First-principles data

## SnO₂ (Fd-3m)
HSEsol results
calculated band gap: 3.4 eV
expt.: SnO2 (rutile, P42/mnm): band gap = 3.7 eV (0 K)

## MoSSe, sheet, +2% biaxial strain in its plane
r²SCAN results
lowest optical phonon at the zone centre (negative if imaginary): 202.5 cm⁻¹

## ordered InGa₀.₅Al₀.₅O₃ (Cm), +1% biaxial strain in the (001) plane
DFT-LDA results
remark: doubtful
hole mass (harmonic mean over directions): 1.905 m_e

## Tl₄PbI₆ (Pbam)
GGA-PBE results
remark: doubtful: it includes the strain energy of another functional's geometry
formation energy: -0.7 eV per atom